- amorphous indium gallium zinc oxide with an atomic ratio of In:Ga:Zn = 2:3:1, Zn atom (bonded to 5 O; 3.09 Å from the defect) at an O vacancy holding one H (charge -1; as H on metal; the missing O was bonded to 1 In, 2 Ga and 1 Zn; nearest metals Zn at 1.6 Å, Ga at 2.0 Å, Ga at 2.1 Å, In at 2.5 Å and Ga at 2.9 Å): r2SCAN meta-GGA (remark: not checked against measurements; a learned potential made the glass; it may ionize in a larger cell; metals trap two of the electrons, and in HSE06 such forms are almost never as stable as charge +1; without the cell's charged background, about 0.2 eV higher per unit of positive charge; with the core hole its sign may differ) initial-state Zn 1s binding-energy shift (relative to its element's mean in the defect-free film) 0.40 eV, initial-state Zn 1s binding-energy shift (relative to the same atom without the defect) -0.19 eV
- amorphous In-Zn oxide (In:Zn = 1:3), Zn atom (bonded to 4 O; 3.30 Å from the defect) at an O vacancy (charge +2; the missing O was bonded to 1 In and 3 Zn; nearest metals Zn at 2.2 Å, Zn at 2.4 Å, Zn at 2.4 Å, In at 2.6 Å and Zn at 3.1 Å): r2SCAN meta-GGA (remark: not checked against measurements; a learned potential made the glass; without the cell's charged background, about 0.2 eV higher per unit of positive charge; with the core hole its sign may differ) initial-state Zn 1s binding-energy shift (relative to its element's mean in the defect-free film) 0.21 eV, initial-state Zn 1s binding-energy shift (relative to the same atom without the defect) 0.03 eV